DFT results

zinc-blende ZnSe in F-43m, Cr on Zn's site, net spin 4 μB at charge 0 and 5 μB at charge -1
functional: DD-r²SCAN
remark: such values missed their lab check
emission bandwidth at 0 K for electron capture by a center of charge 0: 0.15 eV

α-Al2O3 in R-3c, Co on Al's site, net spin 3 μB at charge -1 and 2 μB at charge -2
functional: HISS
remark: such values missed their lab check
emission bandwidth at 0 K for electron capture by a center of charge -1: 0.73 eV
full width at half maximum of the emission band at 0 K for hole capture at charge -2: 0.76 eV

AlN, point defect Li_Al, net magnetization 3 μB (q = +1), 2 μB (q = 0), metastable geometry for q = 0
functional: HISS
remark: the spin is unsure; such values missed their lab check
emission bandwidth at 0 K for electron capture by a center of charge +1: 0.59 eV

polar orthorhombic HfO2 in #29, point defect C_O, O sublattice position coordinated by 3 Hf atoms, mean separation 2.10 Å, total spin magnetization 1 μB (charge state +1), 0 μB (charge state 0), metastable state of the +1 defect
functional: HISS
remark: such values missed their lab check
emission bandwidth at 0 K for electron capture by a center of charge +1: 0.51 eV
full width at half maximum of the emission band at 0 K for hole capture at charge 0: 0.53 eV